NbRuGe (space group P-62m, hexagonal) / DFT (r2SCAN) / volume: 15 Å³ per atom
C5H9N2O8Tb (space group C222_1, orthorhombic) / r2SCAN+rVV10 shifted to the HSE06 gap / zero-frequency electronic refractive index: 1.59 / optical permittivity ε_opt: 2.52 / refractive index at a wavelength of 589 nm: 1.60 / long-wavelength refractive-index anisotropy: 0.061 / birefringence at a wavelength of 589 nm: 0.063 / Vd: 51
TaV4W3 (space group Pmmm, orthorhombic) / DFT (r2SCAN) / mean Bader basin volume V_Bader of Ta: 17.2 Å³ / mean Bader basin volume V_Bader of V: 10.7 Å³ / mean Bader basin volume V_Bader of W: 19.3 Å³
K2Hg2Te2Se (space group C2/m, monoclinic) / r2SCAN+rVV10 / average electron effective mass: 0.27 m0
Co3OF5 (space group P21) / r2SCAN+U / E(VB) − E(VB−1) in the spin channel of the valence-band maximum: 0.01 eV
Pd8Bi2As (space group P4/mmm, tetragonal) / DFT (r2SCAN) / abs(CQ) for As: 19.4 MHz / position of the highest-frequency peak in the arsenic NQR spectrum: 9.71 MHz
AgTi4S8 (space group R-3m, rhombohedral) / DFT (r2SCAN) / CIELAB lightness: 64 / redness (a*): 1 / b* coordinate in CIELAB colour space: 12 / CIELAB chroma: 12
CsSbClF3 (space group I-42m) / DFT (r2SCAN) / me* (∥ ab): 0.92 m0 / electron effective mass along the c axis: 31 m0
RbTl2NbO4 (space group Pmn2_1, orthorhombic) / r2SCAN+rVV10 / mean Bader basin volume V_Bader of Rb: 25.5 Å³ / mean Bader basin volume V_Bader of Tl: 33.3 Å³ / mean Bader basin volume V_Bader of Nb: 11.9 Å³ / mean Bader basin volume V_Bader of O: 17.7 Å³
CuGaTeS (space group I2_12_12_1, orthorhombic) / DFT (r2SCAN) / n-type DOS effective mass: 0.13 m0 / effective density of states for electrons at T = 300 K: 1.2e+18 per cm³ / energy difference between the first and second conduction bands: 1.26 eV / hole mass: 0.64 m0 / hole density-of-states effective mass: 0.70 m0 / NV (300 K): 1.5e+19 per cm³
Nb2W4Mo3 (space group P-3m1) / DFT (r2SCAN) / modulus of rigidity (G): 121 GPa / E-modulus: 316 GPa / Poisson coefficient: 0.30 / ρ_calc: 13.8 g cm⁻³ / bulk modulus (K): 270 GPa / universal anisotropy index (5G_V/GR + KV/KR − 6): 0.20
NaTiCl2F2 (space group C2/c, monoclinic) / hybrid DFT (HSE06) / theoretical minimum direct band gap: 3.51 eV
FeCl2F2 (space group Cmmm, orthorhombic) / r2SCAN+U+rVV10 / distance to the convex hull: 196 meV atom⁻¹ / ρ_calc: 3.02 g cm⁻³
Fe5B3 (space group I4/mcm) / DFT (r2SCAN) / orbital-resolved DOS at EF for Fe 3d (eV⁻¹ per Fe atom): 0.56 / orbital-resolved DOS at EF for B 2p (eV⁻¹ per B atom): 0.21
ZrNbC2 (space group P4/mmm, tetragonal) / DFT (r2SCAN) / CIELAB lightness: 65 / redness (a*): -1 / b* coordinate in CIELAB colour space: -8 / CIELAB chroma: 8
Ba4Sr5Au2 (space group P2/m, monoclinic) / r2SCAN+rVV10 / average Ba Bader charge: 0.80 e / average Sr Bader charge: 0.16 e / average Au Bader charge: -1.99 e